Computed values

1. tetragonal TaRh2Ga in P4/mmm, #123: r2SCAN+D3(BJ)-ATM+SOC average DOS within approximately ±0.2 eV of the Fermi level 0.448 states/eV per atom, average electron speed at the Fermi level 6.365 10⁵ m/s
2. trigonal Rb2PuCl6 in P-3m1, #164: PBEsol+SOC highest spin moment of any atom 3.837 μB, maximum magnitude of the site-projected orbital moment 3.090 μB